Calculated properties

Q: What does HSE06 give for amorphous Si76Y13Ti6La5 oxide (remark: a learned potential made the glass)?
A: The theoretical bandgap energy with band tails included is 5.222 eV.

Q: What does HSE06 give for a-Sr-Si-Sc-O (cation ratio Sr:Si:Sc = 49:37:14) (remark: a learned potential made the glass)?
A: The theoretical bandgap energy with band tails included is 5.234 eV.

Q: What does HSE06 give for a-Al-Sc-Si-Sr-O (cation ratio Al:Sc:Si:Sr = 59:20:16:5) (remark: a learned potential made the glass)?
A: The theoretical bandgap energy with band tails included is 5.490 eV.

Q: What does HSE06 give for amorphous Al/Ti-doped SiO2 (11 cation % Al and 5 cation % Ti) (remark: a learned potential made the glass)?
A: The theoretical bandgap energy with band tails included is 4.852 eV.